Simulation summary

trigonal Mg₂Ag₃In(112̄0) slab (space group P3̄m1), 4.7-Å-thick slab by PBEsol (remark: doubtful) => density of states within about 0.2 eV of the Fermi level 0.351 states/eV per atom
monoclinic Na₂GaI₃ (space group C2/m), Te_I defect (site 1 of 2), on 1 of 15 sublattice sites by HSE06 => lattice constant a 7.925 Å, lattice constant b 13.89 Å, lattice constant c 4.625 Å, mean distance from the doped site to its 6 nearest neighbours 3.096 Å, change in volume per atom -2.192 %
monoclinic CdHg₄S₅(010) slab (space group Cm), 6.2-Å-thick slab by HSE06 => surface energy 0.28 J/m2
orthorhombic LaRhNiSnSb (space group Cmme), Ge_Sb defect, on 1 of 6 sublattice sites by MACE-MPA-0 (machine-learned potential) => substitution energy 0.05 eV
hexagonal Pt₅Al(101̄0) slab (space group P6̄2m), 4.1-Å-thick slab by r2SCAN => density of states within about 0.2 eV of the Fermi level 1.462 states/eV per atom
orthorhombic Mg₂AgGaSe₂S₂ (space group Fmm2) by HSE06 => volume 23.8 Å³/atom
rocksalt PbSe by PBEsol => shear modulus (Hill average) 30.00 GPa, Young's modulus (Hill average) 75.87 GPa, elastic constant C11 138.0 GPa, elastic constant C12 11.56 GPa, elastic constant C44 17.26 GPa, Poisson's ratio (Hill average) 0.265 [experimental value: shear modulus = 25.4 GPa, Young's modulus = 65.2 GPa (300 K, from measured sound speeds, ultrasonic pulse-echo), C11 = 124 GPa (cubic), C12 = 19.3 GPa (rock salt, 298 K), C44 = 15.91 GPa (298 K), Poisson's ratio = 0.27 (polycrystal)]
orthorhombic Zr₂BN(001) slab (space group Cmcm), 12.7-Å-thick slab by MACE-MPA-0 (machine-learned potential) => surface energy 2.45 J/m2
orthorhombic Hf₅ZrRu₆(010) slab (space group Cmmm), 20.5-Å-thick slab by HSE06 => work function 4.30 eV
Mo3B2 (space group P4/mbm), Mg substituting for Mo (6-fold site), 8.33% Mg by r2SCAN => density of states within about 0.4 eV of the Fermi level 0.438 states/eV per atom
LaRhAsF (space group P4/nmm), (100) surface, 12.0 Å film by r²SCAN+SOC => work function 3.52 eV
trigonal LiTl₂TiCl₆(101̄0) slab (space group P3̄m1), 5.9-Å-thick slab by HSE06 => electron affinity 3.13 eV
Zr4NbN4 (space group I4/m) by HSEsol => density of states within about 0.2 eV of the Fermi level 0.249 states/eV per atom
BaSi2 (space group P6/mmm) by rVV10 => density of states within about 0.4 eV of the Fermi level 0.567 states/eV per atom
RaF2 (space group Fm-3m), (110) surface, 11.2 Å film by r2SCAN => surface energy 0.45 J/m2
hexagonal BaSr₄InAl₅ (space group P6̄m2), Sn_Al defect (3-fold site), on 1 of 20 sublattice sites by HISS => density of states within about 0.4 eV of the Fermi level 0.471 states/eV per atom
V2Pt (space group I4/mmm), (101) surface, 12.9 Å film by HSE06 => density of states within about 0.2 eV of the Fermi level 0.570 states/eV per atom
cubic Ti₃MnCo₄ (space group Im3̄m) by PET-OMat-S (machine-learned potential) => shear modulus (Hill average) 74.29 GPa, Young's modulus (Hill average) 191.4 GPa, highest zone-centre vibration of the computed cell 294.2 cm⁻¹, energy of mixing from TiCo and MnCo in the Pm-3m structure -38.49 meV/atom, Poisson's ratio (Hill average) 0.288, longitudinal speed of sound in a polycrystal 5.973 km/s
orthorhombic CaLa₃Se₄ (space group Cmmm), I_Se defect (next to 2 Ca and 4 La), on 1 of 16 sublattice sites by r2SCAN => density of states within about 0.4 eV of the Fermi level 0.531 states/eV per atom
BaMgZn2 (space group R-3m) by PET-OMat-S (machine-learned potential) => bulk modulus 28 GPa
orthorhombic W₃MoS₂Te₆ (space group Pmm2) by rVV10 => calculated widest gap near the Fermi level 0.306 eV, calculated gap between filled and empty levels 0.306 eV
hexagonal CsMo₃S₃(0001) slab (space group P6₃/m), 6.6-Å-thick slab by LDA => calculated band gap 0.00 eV
trigonal AgAlSe₂(112̄0) slab (space group P3m1), 3.7-Å-thick slab by mTASK => electron affinity 2.07 eV
cubic YZrZn₄ (space group F4̄3m), V_Zr⁰ defect, 24-atom host supercell, chemical potentials taken from the elemental phases by LDA (remark: doubtful: it includes the strain energy of another functional's geometry) => formation energy 1.03 eV
cubic IrRhCuSi (space group F4̄3m), V_Ir⁰ defect, 32-atom host supercell, chemical potentials taken from the elemental phases by HSE06 (remark: doubtful: it includes the strain energy of another functional's geometry) => formation energy 1.23 eV
SrZrO3 (space group Pnma), Ta substituting for Zr, 1 in 8 by r²SCAN+D3(BJ) => substitution energy 2.65 eV
tetragonal MgFeO₂ (space group P4/mmm) by PBEsol => magnetic moment 1.00 μB/atom
Ga2Te5 (space group C2/m), neutral Ga vacancy, 35-atom cell, Te-rich by r²SCAN+D3(BJ)-ATM => formation energy 1.52 eV
monoclinic SiO₂ (space group C2/m), Fe_Si defect (site 1 of 3), on 1 of 12 sublattice sites by PBEsol => calculated gap between filled and empty levels 0.574 eV
NaCl-type PuBi, La_Pu defect, on 1 of 16 sublattice sites by r2SCAN (remark: doubtful: it includes the strain energy of another functional's geometry) => substitution energy -2.05 eV
hexagonal Ir₂B₃ (space group P6₃/mmc) by PBEsol => density of states within about 0.4 eV of the Fermi level 0.251 states/eV per atom
Ti₄CuZn, (110)-cut slab, ~10 Å thick, outermost Cu replaced by Ag by HSE06 => calculated band gap 0.00 eV